DFT results

According to PBEsol, SrTiO3 (space group P4/mmm) (biaxially strained by +1.5% in the (001) plane) has a lattice constant a of 3.954 Å and a lattice constant c of 3.856 Å.
At the PBEsol level, FeCoPt (space group Imm2) shows a lattice constant a of 2.632 Å, a lattice constant b of 3.568 Å, a lattice constant c of 7.940 Å, a density of 13.80 g/cm³, a mean distance to the nearest neighbour of 2.551 Å and a shortest distance between two atoms of 2.532 Å.
At the PBE+D3(BJ) level, BiSb3Se4Te2 (space group P1) shows a lattice constant a of 4.135 Å, a lattice constant b of 7.173 Å and a lattice constant c of 9.932 Å.
At the PBEsol level, S substituting for Se in a sheet of HfSeTe (1 in 12) shows a lattice constant a of 3.790 Å, a height between the outermost atoms of 3.366 Å, a mean distance from the doped site to its 3 nearest neighbours of 2.511 Å and a change in area per atom of -0.271 %.